First-principles data

Within HSE06 + a hydrogenic model with r²SCAN's band mass, K on a lattice site (KGe) in germanium (remark: an unsure finite-size correction; not converged with the cell's size; spin-orbit coupling matters here, and is left out; this method missed its lab check) is found to have an acceptor ionization energy (0/-) of 0.01 eV and an E_CBM - E(0/-) of 0.75 eV. F substituting for O next to Ti substituting for Hf (FO–TiHf) in polar orthorhombic hafnia in Pca2_1 (most favourable atomic arrangement for each defect charge) was studied in r2SCAN meta-GGA (remark: not checked against measurements), where its acceptor ionization energy (0/-) equals 4.07 eV, its d(ET − EV)/dp, 0/-1 level equals 22 meV/GPa and its pressure coefficient of the energy separation from the (0/-1) level up to the CBM equals -11 meV/GPa. Al substituting for Zn next to a vacancy on the O sublattice (AlZn–VO) in IGZO in P2/m (cations ordered, O site, first shell of 3 In + 1 Zn with mean distance 2.12 Å, m_tot = 1 μB at q = +2 and 0 μB at q = +1, metastable (not lowest-energy) state at q = +1) was studied in HSE06 hybrid DFT (remark: one charge is never the lowest (negative U); the pair isn't bound at some charges), where its E(2+/+) - E_VBM equals 2.46 eV and its E_CBM - E(2+/+) equals 0.55 eV. Within r²SCAN+rVV10 + spin-orbit coupling, Sn on In's site beside a vacancy of Se in free-standing monolayer InSe (remark: such values missed their lab check) is found to have an E(2+/+) - E_VBM of -0.87 eV, an E_CBM - E(2+/+) of 2.92 eV, an ε(+2/+1) − E_vac of -7.11 eV, an E(+/0) - E_VBM of 0.90 eV, a donor ionization energy (+/0) of 1.15 eV and an ε(+1/0) − E_vac of -5.34 eV.